We ran LAK on r2SCAN geometries on a Zn atom (bonded to 4 O; 3.43 Å from the defect) at interstitial H (charge -1; as a hydroxyl; nearest metals Ga at 2.3 Å, Ga at 2.5 Å, Zn at 2.8 Å, In at 2.9 Å and In at 3.0 Å) in amorphous-phase InGaZnO4 (remark: such values missed their lab check; a learned potential made the glass; it may ionize in a larger cell; metals trap two of the electrons, and in HSE06 such forms are almost never as stable as charge +1; includes a lasting rearrangement of the glass) and found that its quadrupole coupling C_Q of ⁶⁷Zn is 24.0 MHz.